First-principles data

beta-Ga2O3 in C2/m, interstitial O, charge -1, spin 1/2, about Ci symmetry, nucleus: Ga with 6 O at 1.87 to 2.11 Å, 3.43 Å from the atom with the most spin, mean of 2 alike / DD-PBE0 on HSE06 geometries (remark: this charge is never the stable one; the isotropic part lacks core polarization) / isotropic ⁶⁹Ga hyperfine coupling a -18.0 MHz / axial ⁶⁹Ga hyperfine coupling b (A∥ = a + 2b) 0.85 MHz
wurtzite GaN, complex of a Ga vacancy and Ga-site B, charge -1, spin 1, about C1 symmetry, nucleus: Ga with 4 N at 1.92 to 1.95 Å, 3.98 Å from the atom with the most spin / DD-PBE0 on HSE06 geometries (remark: the isotropic part lacks core polarization) / isotropic ⁶⁹Ga hyperfine coupling a -45.9 MHz / axial ⁶⁹Ga hyperfine coupling b (A∥ = a + 2b) 1.59 MHz
ZnGaInO4 in P2/m, native Ga interstitial, Ga and Zn ordered in rows, charge +2, spin 1/2, about Cs symmetry, nucleus: Ga with 5 O at 1.86 to 2.03 Å, 4.85 Å from the atom with the most spin / PBEsol on HSE06 geometries (remark: this charge is never the stable one; the isotropic part lacks core polarization) / isotropic ⁶⁹Ga hyperfine coupling a 75.2 MHz / axial ⁶⁹Ga hyperfine coupling b (A∥ = a + 2b) 0.82 MHz
zinc-blende GaAs, complex of a Ga vacancy and As-site O, charge -1, spin 1/2, about Cs symmetry, nucleus: Ga with 4 As at 2.43 to 2.48 Å, 2.43 Å from the atom with the most spin, mean of 2 alike / HSE06 (remark: rough, as it's sensitive to the k-mesh; the isotropic part lacks core polarization) / isotropic ⁶⁹Ga hyperfine coupling a -34.4 MHz / axial ⁶⁹Ga hyperfine coupling b (A∥ = a + 2b) 2.28 MHz